Calculated properties

HfSi4Ti2W [Pm, monoclinic] (-3% biaxial strain in the (001) plane) was studied in DFT (PBEsol), where its mean density of states in a window of roughly ±0.2 eV centred on EF equals 0.491 states/eV per atom, its energy relative to the unstrained structure equals 26.11 meV atom⁻¹ and its ⟨σ∥⟩ (tension positive) equals -9.216 GPa.